DFT results

According to DFT (r2SCAN), InLiMg2 (Fm-3m) has a width of the spectral range with hyperbolic behavior of 0.00 eV, a CIE L* of 91 and a lowest plasma energy ħω_p over all polarisations of 4.34 eV.
At the DFT (r2SCAN) level, NaSb3Zn4 (P6_3/mmc) shows a width of the spectral range with hyperbolic behavior of 0.00 eV, a CIELAB chroma C*_ab of 6, a CIE L* of 72, an a* of -2, a CIE b* of -5 and a flat-surface absorptance averaged over the solar spectrum of 60 %.
According to DFT (r2SCAN), HfNbB4 (P6/mmm) has a width of the spectral range with hyperbolic behavior of 0.00 eV, a CIELAB chroma C*_ab of 12, a CIE L* of 78, an a* of 5, a CIE b* of 11 and a lowest plasma energy ħω_p over all polarisations of 6.64 eV.
According to DFT (r2SCAN), Y3Si2C2 (Cmmm) has a width of the spectral range with hyperbolic behavior of 0.00 eV, a CIELAB chroma C*_ab of 4, a CIE L* of 70, an a* of 0.00, a CIE b* of 4 and a lowest plasma energy ħω_p over all polarisations of 2.07 eV.
At the DFT (r2SCAN) level, CaIn4Rh (Pmma) shows a width of the spectral range with hyperbolic behavior of 0.00 eV, a CIELAB chroma C*_ab of 3, a CIE L* of 84, an a* of -1, a CIE b* of 3 and a lowest plasma energy ħω_p over all polarisations of 3.10 eV.
According to DFT (r2SCAN), GeLiMgNi (F-43m) has a width of the spectral range with hyperbolic behavior of 0.00 eV, a CIELAB chroma C*_ab of 35, a CIE L* of 56, an a* of 21, a CIE b* of -28 and a lowest plasma energy ħω_p over all polarisations of 6.00 eV.
According to DFT (r2SCAN), Al3MgPd4 (Im-3m) has a width of the spectral range with hyperbolic behavior of 0.00 eV, a CIELAB chroma C*_ab of 46, a CIE L* of 82, an a* of 8, a CIE b* of 45 and a lowest plasma energy ħω_p over all polarisations of 7.69 eV.
According to DFT (r2SCAN), LiNiB (Cmcm) has a width of the spectral range with hyperbolic behavior of 0.00 eV, a CIELAB chroma C*_ab of 10, a CIE L* of 71, an a* of 4, a CIE b* of 9 and a lowest plasma energy ħω_p over all polarisations of 2.91 eV.
According to DFT (r2SCAN), AuLiNa2 (Cmme) has a width of the spectral range with hyperbolic behavior of 0.00 eV, a CIELAB chroma C*_ab of 4, a CIE L* of 92, an a* of -1, a CIE b* of 4 and a lowest plasma energy ħω_p over all polarisations of 4.43 eV.
At the r2SCAN+rVV10 level, BaTe4Th (Cmcm) shows a width of the spectral range with hyperbolic behavior of 1.47 eV, a CIELAB chroma C*_ab of 1, a CIE L* of 64, an a* of 1, a CIE b* of 0.00 and a lowest plasma energy ħω_p over all polarisations of 0.24 eV.
According to DFT (r2SCAN), Ge3PdSr (I4mm) has a width of the spectral range with hyperbolic behavior of 0.00 eV, a CIELAB chroma C*_ab of 4, a CIE L* of 75, an a* of 3, a CIE b* of -3 and a lowest plasma energy ħω_p over all polarisations of 4.13 eV.
At the DFT (r2SCAN) level, Li2MgPt (F-43m) shows a width of the spectral range with hyperbolic behavior of 0.00 eV, a CIELAB chroma C*_ab of 13, a CIE L* of 88, an a* of -4, a CIE b* of 13 and a lowest plasma energy ħω_p over all polarisations of 6.08 eV.
At the DFT (r2SCAN) level, In2MoS4Ta (P-6m2) shows a width of the spectral range with hyperbolic behavior of 0.16 eV, a CIELAB chroma C*_ab of 6, a CIE L* of 67, an a* of 1, a CIE b* of -6 and a lowest plasma energy ħω_p over all polarisations of 0.46 eV.
According to DFT (r2SCAN), BiPdSe (P2_13) has a width of the spectral range with hyperbolic behavior of 0.00 eV, a CIELAB chroma C*_ab of 3, a CIE L* of 76, an a* of 3, a CIE b* of -1 and a lowest plasma energy ħω_p over all polarisations of 2.85 eV.
At the DFT (r2SCAN) level, Mg2Rh (Pnma) shows a width of the spectral range with hyperbolic behavior of 0.00 eV, a CIELAB chroma C*_ab of 7, a CIE L* of 78, an a* of 4, a CIE b* of 6 and a lowest plasma energy ħω_p over all polarisations of 4.22 eV.
According to r2SCAN+rVV10, Ag4O4V (I-4) has a width of the spectral range with hyperbolic behavior of 0.59 eV, a CIELAB chroma C*_ab of 10, a CIE L* of 54, an a* of 1, a CIE b* of -10 and a lowest plasma energy ħω_p over all polarisations of 1.08 eV.
According to DFT (r2SCAN), oP10-B4Cr has a width of the spectral range with hyperbolic behavior of 0.00 eV, a CIELAB chroma C*_ab of 6, a CIE L* of 72, an a* of 3, a CIE b* of -5 and a lowest plasma energy ħω_p over all polarisations of 1.28 eV.
At the DFT (r2SCAN) level, BaGe (Cmcm) shows a width of the spectral range with hyperbolic behavior of 0.00 eV, a CIELAB chroma C*_ab of 4, a CIE L* of 70, an a* of 1, a CIE b* of -4 and a lowest plasma energy ħω_p over all polarisations of 0.84 eV.
According to DFT (r2SCAN), Ba8Pd3 (R-3) has a width of the spectral range with hyperbolic behavior of 0.00 eV, a CIELAB chroma C*_ab of 6, a CIE L* of 71, an a* of 0.00, a CIE b* of 6 and a lowest plasma energy ħω_p over all polarisations of 1.15 eV.
At the DFT (r2SCAN) level, CaIn6Sn2 (Fmmm) shows a width of the spectral range with hyperbolic behavior of 0.00 eV, a CIELAB chroma C*_ab of 2, a CIE L* of 93, an a* of 1, a CIE b* of 2 and a lowest plasma energy ħω_p over all polarisations of 6.03 eV.
According to r2SCAN+rVV10, AsSb (R3m) has a width of the spectral range with hyperbolic behavior of 0.00 eV, a CIELAB chroma C*_ab of 6, a CIE L* of 84, an a* of 1, a CIE b* of -6 and a lowest plasma energy ħω_p over all polarisations of 2.26 eV.
At the r2SCAN+rVV10 level, Hg2InNbS2 (P-6m2) shows a width of the spectral range with hyperbolic behavior of 0.00 eV, a CIELAB chroma C*_ab of 5, a CIE L* of 81, an a* of 1, a CIE b* of 5 and a lowest plasma energy ħω_p over all polarisations of 3.21 eV.
At the DFT (r2SCAN) level, LiSn (P4/mmm) shows a width of the spectral range with hyperbolic behavior of 0.77 eV, a CIELAB chroma C*_ab of 18, a CIE L* of 93, an a* of -2, a CIE b* of 18 and a lowest plasma energy ħω_p over all polarisations of 7.06 eV.
At the DFT (r2SCAN) level, Cd5HgLi2Mg2 (P2_1/m) shows a width of the spectral range with hyperbolic behavior of 0.00 eV, a CIELAB chroma C*_ab of 1, a CIE L* of 92, an a* of -1, a CIE b* of 0.00 and a lowest plasma energy ħω_p over all polarisations of 5.98 eV.